Crystal, Symmetry, Case, Theory, Result
CdTi3Zn2, No. 65, using the Ti3Zn2Ga cell parameters, GGA-PBEsol, lowest optical phonon at the zone centre (negative if imaginary) 121.1 cm⁻¹
MgSn2S2Se, I4/mmm, -, GGA-PBEsol, formation energy -0.71 eV per atom
HfPtSSe3, No. 156, at a pressure of 6 GPa, rVV10, theoretical band gap 0.00 eV
C2InO6Rb, No. 148, -, SevenNet-0 (machine-learned potential), bulk modulus 37 GPa
ordered SnSe0.6Te0.4, No. 12, -, GGA-PBEsol, volume 28.1 Å³ per atom
AsS2Sb2, No. 12, -, r2SCAN+D3(BJ), formation energy -0.27 eV per atom
HfTiSi4C6, Cm, -, HISS, theoretical smallest direct gap 1.926 eV; hole mass (harmonic mean over directions) 1.041 m_e
ordered In0.8Ga0.2As0.2Sb0.8, No. 44, "+2.4% biaxial strain parallel to (001), zero out-of-plane strain", HSE, theoretical band gap 0.00 eV